First-principles data

| formula | case | method | remark | result |
|---|---|---|---|---|
| gallium interstitial close to the amorphous Al<sub>2</sub>O<sub>3</sub>/amorphous InGa<sub>3</sub>Zn<sub>2</sub>O<sub>8</sub> interface | 6.8 Å into the amorphous InGa3Zn2O8 from interface 1, bonded to 4 O at charge +3, bonded to 1 In + 3 O at charge +1 | TASK | one site in one model; one charge is only metastable; the glass itself may hold the carrier; includes a wider rearrangement of the stack; not converged with the cell's size; the same calculation in HSE06 missed its lab check | transition level above valence band of amorphous InGa3Zn2O8 (+3/+2) 3.54 eV |
| carbon substituting for oxygen near the interface of amorphous HfO<sub>2</sub> on amorphous InGa<sub>3</sub>Zn<sub>2</sub>O<sub>8</sub> | in the amorphous HfO<sub>2</sub>, 0.1 Å away from interface 1 | TASK | one site in one model; includes a wider rearrangement of the stack; its depth differs with its charge; the same calculation in HSE06 missed its lab check | transition level above valence band of amorphous InGa3Zn2O8 (+6/+2) 2.51 eV |